Simulation summary

Task: estimate the r2SCAN result for an O atom (bonded to 4 In; 3.98 Å from the defect) at interstitial H (charge -1; as a hydroxyl; nearest metals Zn at 2.4 Å, In at 2.6 Å, In at 2.7 Å, Zn at 2.8 Å and In at 2.9 Å) in amorphous In-Zn-O with In:Zn = 2:1 (remark: not checked against measurements; a learned potential made the glass; it may ionize in a larger cell; metals trap two of the electrons, and in HSE06 such forms are almost never as stable as charge +1; includes a lasting rearrangement of the glass; without the cell's charged background, about 0.2 eV higher per unit of positive charge; with the core hole its sign may differ).
Answer: O 1s BE shift (initial state only) vs. mean O BE of the defect-free film 0.45 eV and change in the atom's initial-state O 1s binding energy on introducing the defect 0.14 eV

Q: What does PBEsol on r²SCAN geometries give for vacancy-mediated Fe diffusion in palladium silicide (Pd2Si) [P-62m] (on Pd's site, paired with a vacancy of Pd) (remark: not checked against measurements)?
A: The solute–vacancy binding enthalpy at 0 K (positive when the pair is bound) is 0.06 eV.

Q: What does RPBE ΔSCF on r²SCAN+rVV10 geometries give for a Cl atom (in ClH2Si; bonded to Si; accepting 2 H bonds from N) of the adsorbed product of the step N-H* + SiH2Cl2 → N-SiH2Cl* + HCl on NH/TiN(111) (1 ML, bulk-continuation N sites) (coverage 1.08 per nm²) (remark: not checked against measurements; an idealized termination; the product may have lower forms; the hole is probably overscreened in this small cell)?
A: The BE(Cl 2p3/2) + Φ(adsorbate-free surface) − BE(Cl 2p3/2, Cl bonded to Si in SiH2Cl2 gas) is -3.72 eV.

Task: estimate the HISS result for a NH-decorated O vacancy near the interface of orthorhombic HfO2(100) on an amorphous SiO2 layer (0.7 Å into the orthorhombic HfO2 from interface 1) (remark: one site in one model; a metastable level in HSE06; the same calculation in HSE06 missed its lab check).
Answer: (+1/0) charge transition level above the VBM of orthorhombic HfO2 2.66 eV

Task: estimate the transition-state theory on r²SCAN+rVV10 result for a single Sb adatom at a triangular-microfacet step edge (B step) on the (111) face of Cu (remark: this method missed its lab check on barriers; the prefactor is assumed, and may be tenfold off; only a scale, as the barrier is under 3 kT).
Answer: rate constant k(25 °C) per path for descent of the step by the exchange mechanism 7.1e+11 s⁻¹, rate constant k(100 °C) per path for descent of the step by the exchange mechanism 8.4e+11 s⁻¹, rate constant k(250 °C) per path for descent of the step by the exchange mechanism 1e+12 s⁻¹ and rate constant k(400 °C) per path for descent of the step by the exchange mechanism 1.1e+12 s⁻¹

Q: What does rev-vdW-DF2 give for CH3CNCH3(ads) → CH3CNCH2(ads) + H(ads) on Al/Cu-terminated θ-CuAl2(101) (remark: this method missed its lab check)?
A: The ETS − EIS, with the adsorbed reactant as initial state is 1.05 eV.

Task: estimate the rev-vdW-DF2 result for bilayer MoSSe with the Se–Se interface (S–Mo–Se/Se–Mo–S) and AbA BcB stacking (at -4% biaxial strain, sites lettered from the bottom, anions in capitals) (remark: not checked against measurements).
Answer: calculated band gap Eg 1.24 eV

Task: estimate the rev-vdW-DF2 result for the reaction AlH(CH3)2* → Al(CH3)2* + H* on Al-terminated Al3Ta(110) precovered with 8.6 CH3 per nm² (1.4 nm² cell) (remark: this method missed its lab check on clean surfaces' barriers; the layer has a lower arrangement that the search missed; the layer rearranges into a higher form than its reference, and a lower one may exist; it binds differently on the clean surface).
Answer: transition-state energy relative to that on the clean surface, both referenced to the gas phase 2.19 eV

Q: What does LAK on r²SCAN geometries give for an O atom (bonded to 1 In, 1 Ga and 1 Zn; 1.52 Å from the defect) at interstitial H (charge -1; as a hydroxyl; nearest metals Ga at 2.3 Å, Zn at 2.6 Å, Ga at 2.6 Å, In at 2.8 Å and In at 2.8 Å) in amorphous mixed oxide of indium, gallium and zinc in the atomic proportions 2:1:3 (remark: such values missed their lab check; a learned potential made the glass; metals trap two of the electrons, and in HSE06 such forms are almost never as stable as charge +1; includes a lasting rearrangement of the glass)?
A: The C_Q(¹⁷O) is 2.51 MHz.

Task: estimate the DD-PBE0 on HSE06 geometries result for a defect pair of a F substitutional on O and a F substitutional on O in cubic yttria (charge -1, spin 1/2, about C1 symmetry, nucleus: F with 4 Y at 2.33 to 2.42 Å, 1 F at 2.49 Å and 4 O at 2.58 to 2.65 Å, part of the defect, 4.5 Å from the atom with the most spin).
Answer: ¹⁹F isotropic hfc constant -0.01 MHz, anisotropic hf coupling A_aniso of ¹⁹F (A∥ = A_iso + 2A_aniso) 0.32 MHz and N↑ − N↓ in the atom's Voronoi cell 0.000 electrons

Q: What does r2SCAN give for Sn on the Si site at the (011) twin boundary in MnP-type NiSi (one solute atom per 0.66 nm²) (remark: not checked against measurements)?
A: The impurity segregation energy at the most favourable site with respect to a substitutional lattice site in bulk NiSi (negative = exothermic) is -0.15 eV.

Q: What does PBEsol give for ZnS (wurtzite), Mg content 16.7% of cation sites (stress-free, one quasi-random Zn40Mg8S48 cell, single domain) (remark: not checked against measurements)?
A: The e33 piezoelectric coefficient is 0.27 C m⁻², the e31 piezoelectric coefficient is -0.18 C m⁻², the e15 piezoelectric coefficient is -0.13 C m⁻² and the e31,f is -0.27 C m⁻².

Task: estimate the HSE06 on r²SCAN geometries result for a recoiling Te atom in antimony(III) telluride (Sb2Te3) (tetradymite structure, bonded to 3 Sb, 140-atom cell at 0 K, at r2SCAN+rVV10's lattice, kicked along [0.68 -1 0.32 0.05], 28° from pointing at a bonded neighbour, on a line that passes 1.2 Å from the Te atom 4.1 Å ahead, one trajectory after a recoil of 18.8 eV) (remark: not checked against measurements).
Answer: stored energy E_stored of the displacement damage after structural relaxation 3.02 eV

Task: estimate the optB88-vdW//rev-vdW-DF2 result for the reaction Ru(hfac)2(CO)2(g) → Ru(s) + 13/2 C(s) + 5/2 CF4(g) + 3 CO2(g) + 2 HF(g) (hfac: hexafluoroacetylacetonate) (remark: this method missed its lab check, putting depositions too far uphill).
Answer: ΔE_elec of reaction -4.16 eV, reaction free energy at 200 °C with each gas at 1 bar -8.80 eV, reaction free energy at 300 °C with each gas at 1 bar -9.70 eV and reaction free energy at 400 °C with each gas at 1 bar -10.58 eV

Task: estimate the r²SCAN+rVV10 result for the reaction Ge-Se + HBr → Ge-Br + H-Se of one molecule with one Ge-Se bond in a-GeSe2 (at one 2.51 Å bond picked as typical, with the attacked Ge bonded to 3 Se and 1 Ge, and the leaving Se to 3 Ge at angles of 105° and 111° to the bond, with the molecule beside it, before it reacts) (remark: a learned potential made the glass).
Answer: net charge on the attacked Ge by Bader partitioning 0.74 e, partial charge (Bader) on the leaving Se -0.52 e, q_Bader(Br of the molecule) -0.28 e and transferred-H Bader charge 0.19 e

Task: estimate the r2SCAN result for wurtzite GaN co-doped with Li (12.5% of cation sites) and P (12.5% of cation sites) (stress-free, one quasi-random Ga36Li6P6N48 cell, uniform polarization reversal through the layered hexagonal structure) (remark: not checked against measurements).
Answer: polarization reversal barrier 363.9 meV per formula unit and energy offset of the reversed-polarization state from the starting state, without dopant migration 18.2 meV per formula unit

Task: estimate the r²SCAN on r²SCAN+rVV10 geometries result for an F atom (bonded to C; F-C 1.37 Å) of intact adsorbed hexafluorobutadiene on pristine MgO(100) (coverage 0.71 per nm²) (remark: at best metastable, as a reacted form is lower).
Answer: ground-state QTAIM charge of F -0.65 e, Q_Bader of F (final state, incl. core-hole charge) 0.06 e and ΔN_Bader of the adsorbate (core-hole state minus ground state, overestimates charge transfer) 0.15

Task: estimate the r2SCAN result for an O atom (bonded to 4 Zn; 3.09 Å from the defect) at interstitial H (charge -1; as a hydroxyl; nearest metals Zn at 2.4 Å, Zn at 2.6 Å, Zn at 2.7 Å, Zn at 2.9 Å and Zn at 3.0 Å) in amorphous In-Zn-O with In:Zn = 1:5 (remark: such values missed their lab check; a learned potential made the glass; it may ionize in a larger cell; metals trap two of the electrons, and in HSE06 such forms are almost never as stable as charge +1).
Answer: C_Q(¹⁷O) -2.17 MHz and EFG tensor asymmetry 0.67

Task: estimate the ωB97X-D3(BJ) result for the gas-phase protolysis Cu(iPr-amd) + (CH3)2NNH2 → Cu(CH3N(CH3)NH) + HiPr-amd (HiPr-amd: N,N'-diisopropylacetamidine, iPr-amd: N,N'-diisopropylacetamidinate).
Answer: singlet TS entropy relative to isolated reactants (T = 298 K, p = 1 bar) -201.5 J/(mol K) and zero-point vibrational energy contribution to the enthalpy of activation from separated reactants along the singlet path -3.8 kJ/mol

Task: estimate the r²SCAN molecular dynamics result for the recoil ejection of AlCl from the surface of clean Al(111) surface after addition of 7.3 Cl/nm² (kick along the outward normal to the group fragment of 1 Al and 1 Cl as a whole with ligands that it shared with its neighbours, which has 8 Al-Al and 1 Cl-Al bonds to the surface and whose Al lies 5.72 Å below the highest atom, 0.83 nm² cell at 0 K) (remark: this method missed its lab check on differences between elements' cohesive energies; may be off, as the trajectory didn't conserve energy well; it passes close to another atom; the threshold for a recoil of one of its atoms alone could be quite different).
Answer: recoil energy at the ejection threshold 3.43 eV and threshold recoil energy / frozen-atom removal energy 1.30

Q: What does r²SCAN-D4/SMD//B3LYP-D4 with 12 explicit outer waters give for the aqueous half-reaction [TeOF3(OH)2]⁻ + 2 H⁺ + 2 e⁻ ⇌ [TeF3(OH)2]⁻ + H2O (remark: the method's mean absolute error on like measurements is 0.30 V)?
A: The standard potential E° vs. SHE is 1.02 V.

Q: What does rev-vdW-DF2 give for the reaction H2* + F* → HF* + H* on Si-terminated ZrSi2(021) (axes c < a < b) (remark: this method missed its lab check)?
A: The Ea relative to separately adsorbed reactants is 1.14 eV.

Q: What does PW6B95-D3(BJ)//ωB97X-D3(BJ) give for the reactant complex of the gas-phase oxidative addition WCp2 + N2H4 → W(NH2)2Cp2 (triplet) (remark: not checked against measurements; strong spin-orbit coupling is left out)?
A: The enthalpy relative to the separated reactants at 298 K is -16.3 kJ/mol.

Q: What does rev-vdW-DF2//r²SCAN+rVV10 give for the etch step (*N)2(*NH)SiF + HF(g) → (*N)(*NH)SiF2 + *NH (HF breaking the Si-N back bond (to *N)) on (0001) surface of β-Si3N4 with 6.0 NH2 nm⁻² and 6.0 NH nm⁻² (1.50 nm² cell) (remark: not checked against measurements)?
A: The energy of adsorption before the reaction step (negative if bound) is -0.74 eV, the reaction energy from the separated reactants to the product is 0.23 eV and the reaction energy from the separated reactants to the product, at the best site found is -0.11 eV.